Task: estimate the DFT-HSE06 result for Sr3CrN3 [P63/m].
Answer: computed E_g 0.00 eV